DFT results

When orthorhombic TlCuFe2Te4 [Fmm2, no. 42] is calculated with r2SCAN+rVV10, the highest magnetic moment on any atom is 3.33 μB, the magnetization is 0.00 T and the ferromagnetic stabilization energy relative to the lowest competing magnetic order is -312 meV per magnetic atom.

When Li<sub>2</sub>SiF<sub>6</sub> [P312] is calculated with DD-r2SCANH, the DD-r2SCANH minimum direct gap minus fundamental gap is 0.13 eV.

We ran r2SCAN meta-GGA on Pb3ZrO8 [R-3] and found that its D<sub>calc</sub> is 9.26 g cm⁻³, its energy relative to the most stable decomposition products is 76 meV per atom and its cohesive energy is 4.66 eV per atom.

We ran r2SCAN+rVV10 on BeH<sub>3</sub>BO<sub>4</sub> [P1] and found that its volume is 7 Å³/atom.

When Ba<sub>2</sub>NBr [R-3m] is calculated with HSE06 hybrid DFT, the volume is 29 Å³/atom.

We ran r2SCAN+U on Li<sub>2</sub>CrO<sub>3</sub> [Cmcm] and found that its highest magnetic moment on any atom is 1.55 μB, its magnetization is 0.00 T and its ferromagnetic stabilization energy relative to the lowest competing magnetic order is -2.4 meV per magnetic atom.

We ran r2SCAN meta-GGA on ScIr<sub>2</sub>Sn<sub>2</sub> [P-3m1] and found that its volume is 19 Å³/atom.

We ran r2SCAN+U+rVV10 on MnNbCl<sub>6</sub> [C2/c] and found that its calculated energy band gap is 0.4 eV.

When Li<sub>8</sub>Cu<sub>3</sub>Sb<sub>4</sub> [P-43m] is calculated with DFT (PBE), the calculated energy band gap is 0.0 eV.

When rock-salt CsH [Fm-3m] is calculated with r2SCAN meta-GGA, the ε<sub>elec</sub> from r2SCAN is 2.87.

When MgFe2P2 [Pbcm] is calculated with DFT (PBEsol), the highest magnetic moment on any atom is 1.09 μB, the magnetization is 0.00 T, the absolute DOS spin polarization at E<sub>F</sub> is 0.0 % and the ferromagnetic stabilization energy relative to the lowest competing magnetic order is -21 meV per magnetic atom.

When Cr2Co4GeSi [P4/mmm] is calculated with DFT (PBE), the volume is 11 Å³/atom.

When MnHfF<sub>6</sub> [Fm-3m] is calculated with r2SCAN+U, the enthalpy of formation is -3.7 eV per atom.

We ran r2SCAN meta-GGA on Zr<sub>4</sub>Cu<sub>3</sub> [R-3m] and found that its enthalpy of formation is 0.0 eV per atom.

We ran HSE06 hybrid DFT on RbBaF<sub>3</sub> [R3c] and found that its net magnetic moment μ is 0.0 μ_B/atom.

We ran r2SCANh on Ba<sub>3</sub>HgTa<sub>2</sub>O<sub>9</sub> [P-3c1] and found that its net magnetic moment μ is 0.0 μ_B/atom.